First-principles data

We ran GGA-PBEsol on Mg4Zn3O7 (R3m) (-4.5% biaxial strain in the (11-20) plane) and found that its theoretical band gap is 2.54 eV.

When LiH<sub>3</sub>N<sub>3</sub>C<sub>3</sub>S<sub>3</sub>Cl (R3m) is calculated with HSE (remark: doubtful), the mean electron mass is 1.68 electron masses.

When KVCl<sub>6</sub> (F-43m) (+2% [111] uniaxial strain) is calculated with HSE (remark: doubtful), the hole mass (harmonic mean over directions) is 1.901 m_e.

When W2FeB2 (P4/mbm) (+1% uniaxial strain along [001]) is calculated with GGA-PBEsol, the density of states within about 0.2 eV of the Fermi level is 0.514 states/eV per atom, the spin polarisation near the Fermi level is -44.49 %, the largest spin moment on one atom is 1.504 μB, the orbital moment of the most magnetic element is 0.105 μB, the energy relative to the unstrained cell is 1.110 meV/atom and the uniaxial stress, positive in tension is 3.286 GPa.

When InSbF<sub>6</sub> (C2/m) (-1.5% [100] uniaxial strain) is calculated with GGA-PBEsol (remark: doubtful), the mean electron mass is 0.57 electron masses.

We ran r²SCAN on NbB<sub>2</sub> (P6/mmm) (constrained to the WB<sub>2</sub> lattice) and found that its mean distance to the nearest neighbour is 1.961 Å and its mean distance from the Nb site to its 12 nearest neighbours is 2.412 Å.

When Ba2SbBr (R-3m) is calculated with GGA-PBEsol, the bulk modulus is 23 GPa.

When Zr<sub>2</sub>Nb<sub>2</sub>Si<sub>3</sub> (C2/m) is calculated with r²SCAN, the energy of formation is -0.51 eV per atom.